formula, space group, system, functional, remark, result
monoclinic ZrO2, P21/c, F on O's site next to Hf on Zr's site, DFT-HSE06, -, net spin moment (charge +1) 0 μB; net spin moment (charge 0) 1 μB
α-Al2O3, -, complex of substitutional La on the Al site and a Cu interstitial defect (La_Al–Cu_i), DFT-HSE06, La_Al–Cu_i(+2) is lower with its parts further apart, net spin moment (charge +2) 1 μB
monoclinic HfO2, P21/c, Sc on Hf's site next to Ti on Hf's site, DFT-HSE06, the host may rearrange around Sc_Hf–Ti_Hf(+1), net spin moment (charge +1) 2 μB